Calculated properties

transition-state theory on optB88-vdW//r2SCAN+rVV10 gives the reaction [C6H6N]* + WOCl4 → Cl* + [C6H6N]WOCl3 at a full inhibitor layer of aniline (bound by aniline → C6H6N* + ½ H2; 4.5 per nm²) on TiN (100), bare (surface cell area 1.78 nm², p = 10 Pa) (remark: not checked against measurements; from a constrained structure, not a true saddle; the top may be a constrained point on the way into the layer; with estimated vibrations) a log10 of the reaction probability per collision (400 °C) of -12.3.
HSE06-D3(BJ)//r2SCAN+rVV10 gives tetrakis(dimethylamido)hafnium adsorbed on a full inhibitor layer of CF3COOH (bound by CF3COOH + OH* → C2O2F3* + H2O; 4.2 per nm²) on amorphous HfO2 surface bearing 6.7 OH groups per nm² (surface cell area 1.19 nm²) (remark: not checked against measurements; one patch of a glass that a learned potential made) a molecular adsorption energy (negative if bound) of -0.65 eV.
transition-state theory on HSE06-D3(BJ)//r2SCAN+rVV10 predicts that tetrakis(ethylmethylamido)hafnium adsorbed on α-cristobalite SiO2(101) slab with 4.9 Si-H terminations per nm² of surface (surface cell area 1.63 nm²) (remark: not checked against measurements) has a log10 of the rate constant of molecular desorption in s⁻¹ (150 °C) of 9.8, a log10 of the rate constant of molecular desorption in s⁻¹ (250 °C) of 11.5 and a log10 of the rate constant of molecular desorption in s⁻¹ (350 °C) of 12.7.
transition-state theory on rev-vdW-DF2//r2SCAN+rVV10 gives the reaction MoF6 → MoF5* + F* at a full inhibitor layer of butanethiol (bound by BuSH → C4H9S* + ½ H2; 6.1 per nm²) on clean tungsten (110) surface (surface cell area 1.48 nm², p = 10 Pa) (remark: not checked against measurements; each molecule is taken to wait as the bound ion; from a constrained structure, not a true saddle; other bonds change too; the adsorbed precursor is ionized, so this holds only at about one per cell; the inhibitors move aside, over an unknown barrier; the top may be a constrained point on the way into the layer; with estimated vibrations) a Arrhenius activation energy of the reaction from the adsorbed state (400 °C) of 2.34 eV and a log10 of the rate constant of the reaction from the adsorbed state in s⁻¹ (400 °C) of -5.4.
r2SCAN+rVV10 gives tricarbonyl(trimethylenemethane)ruthenium adsorbed on a full inhibitor layer of butanoic acid (bound by nPrCOOH → C4H7O2* + ½ H2; 6.3 per nm²), less one molecule per cell, on clean ruthenium (0001) surface (surface cell area 1.57 nm²) a shortest distance from the molecule's O to an inhibitor's H of 2.55 Å, a height of the precursor's Ru above the undisturbed layer's top heavy atom of 3.5 Å and a net Bader charge of the adsorbed molecule of -0.01 e.